Simulation summary

| crystal | space group | system | theory | remark | electron affinity (EA) [eV] |
|---|---|---|---|---|---|
| ordered Sn$_{0.5}$Ge$_{0.5}$Se | No. 26 | nanosheet, thickness of 3 layers | LDA | doubtful | 4.36 |
| Hf3Se5S | - | Te substituting for S in a sheet, 1 in 4 | LDA | - | 5.27 |
| hexagonal-diamond Ge | - | (11$\bar{2}$0) surface, H-terminated 4.0 Å slab | PBEsol | - | 2.71 |
| AlGaI$_{2}$P$_{2}$Zn | - | nanosheet | optB88-vdW | doubtful | 3.74 |